A hafnium–oxygen divacancy in baddeleyite-type HfO₂ (oxygen site having 3 hafnium neighbours, mean distance 2.08 Å, excess of spin-up over spin-down worth 0 μB at charge 0 and 1 μB at charge -1, charge 0 relaxed to a metastable form) was studied in HSE06 (remark: one charge is never the lowest (negative U); from an extrapolated curve; such values missed their lab check), where its E_rel (q = 0, from the q = -1 geometry) equals 2.93 eV.
Within r²SCAN+rVV10, the band of the symmetric Ru-Mo stretch of Mo bonded to three Cl and four Ru (mixed with the motion of the slab's own bonds; Mo-Cl stretch of Cl bonded to Mo and Ru; one mode per cell) at the reacting site after the step MoCl4* → MoCl3* + Cl* (earlier: MoCl5 dissociates at its bond to Cl) on clean (0001) surface of ruthenium (in-plane cell area of 1.0 nm²) (remark: such values missed their lab check in r2SCAN+rVV10; the product may have lower forms) is found to have a vibrational frequency in the harmonic approximation of 310 cm⁻¹.